DFT results

amorphous ternary oxide containing indium and gallium in a mole ratio of 1 to 5, Ga atom (bonded to 5 O; to 4 O without the defect; 3.64 Å from the defect) at an O vacancy (charge +2; the missing O was bonded to 3 Ga; nearest metals Ga at 1.8 Å, Ga at 1.9 Å, Ga at 3.3 Å, Ga at 3.5 Å and Ga at 3.6 Å) by r2SCAN (remark: such values missed their lab check; a learned potential made the glass; includes a lasting rearrangement of the glass) → quadrupole coupling C_Q of ⁷¹Ga 11.9 MHz, field-gradient asymmetry η 0.54
amorphous ternary oxide containing gallium and zinc in a mole ratio of 1 to 1, Ga atom (bonded to 4 O; 3.52 Å from the defect) at interstitial H (charge +1; as a hydroxyl; nearest metals Ga at 2.4 Å, Ga at 2.5 Å, Zn at 2.8 Å, Zn at 2.8 Å and Ga at 3.0 Å) by r2SCAN (remark: such values missed their lab check; a learned potential made the glass) → quadrupole coupling C_Q of ⁷¹Ga 14.4 MHz, field-gradient asymmetry η 0.63
amorphous ternary oxide containing gallium and zinc in a mole ratio of 2 to 1, Ga atom (bonded to 4 O; 3.54 Å from the defect) at an O vacancy (charge 0; the missing O was bonded to 3 Ga; nearest metals Ga at 1.3 Å, Ga at 1.8 Å, Ga at 2.9 Å, Zn at 3.4 Å and Ga at 3.5 Å) by HSE06 on r2SCAN geometries (remark: such values missed their lab check; a learned potential made the glass; includes a lasting rearrangement of the glass) → quadrupole coupling C_Q of ⁷¹Ga -26.6 MHz
amorphous ternary oxide containing indium and gallium in a mole ratio of 2 to 1, Ga atom (bonded to 5 O; 3.14 Å from the defect) at interstitial H (charge -1; as a hydroxyl; nearest metals In at 2.5 Å, In at 2.6 Å, In at 2.7 Å, Ga at 2.8 Å and Ga at 3.1 Å) by r2SCAN (remark: such values missed their lab check; a learned potential made the glass; metals trap two of the electrons, and in HSE06 such forms are almost never as stable as charge +1; includes a lasting rearrangement of the glass) → quadrupole coupling C_Q of ⁷¹Ga 15.5 MHz, field-gradient asymmetry η 0.14
a-In–Ga–Zn–O with cation ratio In:Ga:Zn = 2:1:3, Ga atom (bonded to 4 O; to 5 O without the defect; 3.50 Å from the defect) at an O vacancy (charge +2; the missing O was bonded to 2 In and 1 Zn; nearest metals Zn at 2.4 Å, Zn at 2.6 Å, In at 2.7 Å, In at 3.0 Å and In at 3.1 Å) by LAK on r2SCAN geometries (remark: such values missed their lab check; a learned potential made the glass) → quadrupole coupling C_Q of ⁷¹Ga -13.6 MHz
InGaZnO4 with an amorphous structure, Ga atom (bonded to 4 O; 3.19 Å from the defect) at an O vacancy holding one H (charge -1; as H on metal; the missing O was bonded to 2 Ga and 1 Zn; nearest metals Ga at 1.5 Å, Ga at 1.5 Å, Zn at 2.0 Å, Zn at 3.8 Å and In at 3.8 Å) by r2SCAN (remark: such values missed their lab check; a learned potential made the glass; metals trap two of the electrons, and in HSE06 such forms are almost never as stable as charge +1) → quadrupole coupling C_Q of ⁷¹Ga 13.0 MHz, field-gradient asymmetry η 0.23
amorphous ternary oxide containing gallium and zinc in a mole ratio of 1 to 2, Ga atom (bonded to 4 O at 1.82 to 1.86 Å) (the higher in coupling of 2 such), quenched structure 7, no defects by LAK on r2SCAN geometries (remark: such values missed their lab check; a learned potential made the glass) → quadrupole coupling C_Q of ⁷¹Ga 10.9 MHz
amorphous In-Ga-Zn oxide (In:Ga:Zn = 1:4:1), Ga atom (bonded to 4 O; 3.47 Å from the defect) at an O vacancy (charge +2; the missing O was bonded to 2 Ga and 1 Zn; nearest metals Ga at 1.6 Å, Ga at 2.4 Å, Zn at 2.7 Å, Ga at 3.0 Å and Ga at 3.5 Å) by HSE06 on r2SCAN geometries (remark: such values missed their lab check; a learned potential made the glass; includes a lasting rearrangement of the glass) → quadrupole coupling C_Q of ⁷¹Ga -16.2 MHz
Ga2O3 with an amorphous structure, Ga atom (bonded to 4 O; 3.71 Å from the defect) at interstitial H (charge +1; as a hydroxyl; nearest metals Ga at 2.4 Å, Ga at 2.4 Å, Ga at 2.6 Å, Ga at 2.7 Å and Ga at 3.4 Å) by HSE06 on r2SCAN geometries (remark: such values missed their lab check; a learned potential made the glass) → quadrupole coupling C_Q of ⁷¹Ga 11.2 MHz
amorphous In-Ga oxide (In:Ga = 1:2), Ga atom (neighbours O at 1.81, 1.84, 1.86 and 1.90 Å; nearest metal In at 2.93 Å; 1.99 Å from the defect) at an O vacancy (charge +2; the missing O was bonded to 1 In and 2 Ga; nearest metals Ga at 1.7 Å, Ga at 2.0 Å, In at 2.5 Å, Ga at 3.0 Å and Ga at 3.0 Å) by r2SCAN (remark: such values missed their lab check; a learned potential made the glass) → quadrupole coupling C_Q of ⁷¹Ga -14.1 MHz, field-gradient asymmetry η 0.62
a-In–Ga–Zn–O with cation ratio In:Ga:Zn = 1:2:1, Ga atom (bonded to 4 O; 3.58 Å from the defect) at an O vacancy (charge 0; the missing O was bonded to 1 In, 1 Ga and 1 Zn; nearest metals In at 1.3 Å, Ga at 1.7 Å, Zn at 3.2 Å, In at 3.4 Å and Zn at 3.5 Å) by HSE06 on r2SCAN geometries (remark: such values missed their lab check; a learned potential made the glass; includes a lasting rearrangement of the glass) → quadrupole coupling C_Q of ⁷¹Ga 23.3 MHz
amorphous Ga-Zn oxide (Ga:Zn = 5:1), Ga atom (bonded to 4 O; 3.67 Å from the defect) at an O vacancy (charge 0; the missing O was bonded to 3 Ga; nearest metals Ga at 1.6 Å, Ga at 1.7 Å, Ga at 2.3 Å, Ga at 3.2 Å and Ga at 3.3 Å) by LAK on r2SCAN geometries (remark: such values missed their lab check; a learned potential made the glass; includes a lasting rearrangement of the glass) → quadrupole coupling C_Q of ⁷¹Ga -26.8 MHz